First-principles data

r2SCAN+rVV10 run on AcHICl (R3m, #160) finished: atomic volume = 28.4 Å³/atom
DFT (r2SCAN) run on ScGdO3 (Ia-3, #206), randomly mixed alloy finished: alloy mixing energy E_mix = 43.8 meV atom⁻¹, interaction parameter Ω = 0.438 eV per shared site, net spin magnetization = 0.00 μB per atom, D_calc = 6.05 g cm⁻³, (V − V_Vegard)/V_Vegard = 0.1 %
DFT (r2SCAN) run on hafnium aluminum silicide Hf4AlSi4 (C2/m, #12), (001) facet, terminated by Al over HfSi and, on the other side, terminated by HfSi over HfSi and HfSi finished: avg. surface energy γs = 1.69 J/m², average isotropic surface stress (positive = tensile) = 1.8 N/m
DFT (r2SCAN) run on AgTiO(AsO4) (C2/c, #15), (100) facet, terminated by O over O and AgTiOAs finished: specific surface energy = 0.52 J/m²
r2SCAN with HSE06 band edges run on B2CS (I-42d, #122), S_B defect, in the growth that favours it most finished: E_form at the VBM (q = +3) = 5.96 eV, E_form at the VBM (q = +2) = 5.39 eV, E_form at the VBM (q = +1) = 5.44 eV, E_form at the VBM (q = 0) = 6.41 eV, E_form at the VBM (q = -1) = 8.25 eV
r2SCAN with HSE06 band edges run on 4BS (Pb5O4(SO4)), O_i defect, in the growth that favours it most (remark: further charges may be stable) finished: formation energy for EF in the middle of the band gap = 1.40 eV
hybrid DFT (HSE06) run on barium tin telluride Ba5SnTe6 (C2/m, #12), V_Te defect, site 4i at 0.26 0 0.74 (remark: further charges may be stable) finished: trap level Et − Ev (+2/+1) = 1.66 eV, trap depth Ec − Et (+2/+1) = 0.63 eV, trap level Et − Ev (+1/0) = 1.86 eV, trap depth Ec − Et (+1/0) = 0.44 eV
hybrid DFT (HSE06) run on bixbyite In2O3, (Si_In–F_i) defect complex (remark: the host may rearrange around Si_In–F_i(+1); Si_In–F_i(0) is lower with its parts further apart; Si_In–F_i can rearrange into a lower defect) finished: trap level Et − Ev (+1/0) = 1.47 eV, trap depth Ec − Et (+1/0) = 1.14 eV
DFT (r2SCAN) run on lithium cerium phosphide Li2CeP2 (P-3m1, #164), (0001) facet, terminated by Li over P finished: outward shift δz of outer Li atoms with respect to mid-slab = -0.11 Å
DFT (r2SCAN) run on SrNb0.25Ge0.75O3 (Pm-3m, #221), randomly mixed alloy finished: atomic volume = 12.0 Å³/atom
DFT (r2SCAN) run on calcium nickel nitride Ca2NiN2 (I4/mmm, #139), neutral V_N defect, N-rich finished: defect formation energy without geometry optimisation = 2.96 eV, ΔM_net = 1 μB
r2SCAN+rVV10 with HSE06 band edges run on strontium sulfide SrS3 (Aea2, #41), H_i defect, in the growth that favours it most finished: E_form at the VBM (q = +1) = 1.20 eV, E_form at the VBM (q = 0) = 1.27 eV, E_form at the VBM (q = -1) = 1.57 eV
DFT (r2SCAN) run on Ta2MoO6 (C2/m), (310) surface, ending in O over O, TaO and Mo finished: outward shift δz of outer O atoms with respect to mid-slab = -0.02 Å
hybrid DFT (HSE06) run on calcium bismuth vanadium oxide Ca2BiVO6 (Cmc21, #36), (110) facet, terminated by O over CaO, from the bulk band edges finished: EA = 1.71 eV
DFT (r2SCAN) run on BaB2O4(10-17) surface (R-3c, #167), terminated by O over O (out of BO), B, BaO2, B (out of BO) and 2 O finished: specific surface energy = 0.47 J/m²
hybrid DFT (HSE06) run on β-Ga2O3 (C2/m), C on O's site next to C on O's site finished: complex binding energy for Fermi level in the middle of the gap (positive means attraction) = 2.12 eV, complex binding energy for Fermi level at the conduction band minimum (positive means attraction) = 2.72 eV, complex binding energy for neutral pair from neutral constituents (positive means attraction) = 2.14 eV